Q: What does RPBE//r2SCAN+rVV10 give for the etch step (*O)2SiF2 + HF(g) + H2O(g) → (*O)SiF3 + *OH + H2O(g) (HF breaking the Si-O back bond, with H2O as the proton's relay; once the site has reacted with 1 HF) on amorphous SiO2 terminated with free OH groups at 1.4 per nm² (site: Si, initial bonds: F 1.58 Å, F 1.58 Å, O 1.59 Å, O 1.60 Å, bond broken: 1.60 Å, cell area: 1.45 nm²) (remark: r2SCAN+rVV10 missed its lab check on barriers; a higher saddle may lie on the way; one patch of a glass that a learned potential made; one site of one small amorphous model; the saddle covers only a later part of the step; the saddle may be that of another motion; the surface is metastable, as it has a lower form)?
A: The energy barrier from the adsorbed reactants to the transition state is 0.64 eV and the barrier height relative to the separated reactants is 0.08 eV.